Computed values

When ordered In₀.₅Ga₀.₅Ta₂Te₂ (space group Pbam, No. 55) is calculated with r2SCAN meta-GGA, the average volume per atom is 27.1 Å³/atom.
We ran r2SCAN+U on SrNiO3 (space group P6322) and found that its net magnetization is 0.00 μB per atom.
We ran HSE06 with spin-orbit coupling on YBiSe3 (space group R3m) and found that its calculated band gap is 0.71 eV.
We ran r2SCAN+U (on a learned potential's structures, which DFT didn't relax again where its forces were small, with any size correction from that potential's own relaxations) on Pb2NiF6 (space group P42/ncm) (ion: F, by: vacancy, directions: 3) and found that its 3D percolation barrier for vacancy-mediated F migration is 0.83 eV.
We ran r2SCAN+rVV10 on Zn₂Ge₂Te₅ (space group P3̄m1, No. 164) and found that its net magnetization is 0.00 μB per atom.
We ran r2SCAN+rVV10 on Ca16Si3Sb2Te7 (space group P1) and found that its average volume per atom is 29.1 Å³/atom.
We ran r2SCAN meta-GGA on the (0001) facet of Be₁₂GeSi₈B₃C₉N₃ (space group P31m, No. 157) (remark: may be polar) and found that its surface formation energy is 1.44 J/m^2.
We ran r2SCANh on Sn₁₆Zn₁₅GeO₄₈ (space group R3, No. 146) and found that its calculated band gap is 1.23 eV.
When TaTiAg₃S₆ (space group P3, No. 143) is calculated with HSE06 hybrid DFT, the calculated lowest direct bandgap is 1.69 eV and the calculated fundamental gap including spin–orbit effects is 1.60 eV.
We ran r2SCAN with the RPA's correction on a neutral O vacancy in cristobalite-type BAsO4 (space group I-4) and found that its RPA-corrected oxygen vacancy formation energy is 2.94 eV.
We ran r2SCAN meta-GGA on Hf₆ScLu₇N₁₄ (space group P1, No. 1) and found that its G is 177 GPa and its Young's modulus is 422 GPa.
We ran r2SCAN meta-GGA on GaPt₃Si₅ (space group P1̄, No. 2) and found that its density is 9.12 g cm⁻³, its ΔE vs. competing phases is -1 meV/atom, its cohesive energy is 5.31 eV per atom and its D(E_F) is 0.15 per eV per atom.
When Mn₅SiB₂ (space group I4/mcm, No. 140) is calculated with r2SCAN meta-GGA, the density is 6.64 g cm⁻³, the ΔE vs. competing phases is 28 meV/atom, the cohesive energy is 4.50 eV per atom and the D(E_F) is 0.52 per eV per atom.
We ran r2SCAN+U on Co₆PbF₁₄ (space group R3̄, No. 148) and found that its net magnetization is 0.00 μB per atom.
We ran HSE06 hybrid DFT on AlCd₂LiTe₄ (space group Pmn2₁, No. 31) and found that its calculated lowest direct bandgap is 2.48 eV and its calculated fundamental gap including spin–orbit effects is 2.20 eV.
When Ga₂InCu₃Ni₆ (space group P3̄m1, No. 164) is calculated with r2SCAN meta-GGA (remark: the magnetic order is undecided), the net magnetization is 0.10 μB per atom.
When TaCu₇LaBa₁₆Te₇O₄₈ (space group P2/m, No. 10) is calculated with r2SCAN+U, the average volume per atom is 14.0 Å³/atom.
We ran r2SCAN meta-GGA on Pd₆YO₈ (space group Fm3̄m, No. 225) (remark: the magnetic order is undecided) and found that its maximum local moment m_max is 0.07 μB, its μ_0M_s is 0.04 T, its absolute spin polarisation at the Fermi level is 42 % and its energy of the lowest non-ferromagnetic order relative to the ferromagnetic state is 1 meV per magnetic atom.
When the (001) surface of NaHf2Ta4Bi2 (space group Pmmm) is calculated with r2SCAN meta-GGA, the surface formation energy is 0.17 J/m^2.
When ReBaO₃ (space group P6₃/mmc, No. 194) is calculated with r2SCAN meta-GGA, the formation energy is -2.31 eV per atom.
We ran r2SCAN meta-GGA on the (111) facet of Al₂ZrMg (space group P4/mmm, No. 123) and found that its surface formation energy is 1.50 J/m^2.
We ran r2SCAN meta-GGA on Li₂SiN₂ (space group I4̄2d, No. 122) and found that its net magnetization is 0.00 μB per atom.
When the (11̄0) facet of AgBa₁₈N₆F₁₇ (space group P1, No. 1) is calculated with r2SCAN meta-GGA, the surface formation energy is 0.31 J/m^2.
We ran r2SCAN+rVV10 on the (0001) facet of Sc₇Pb₂N₆ (space group P6₃/mmc, No. 194) and found that its surface formation energy is 0.41 J/m^2.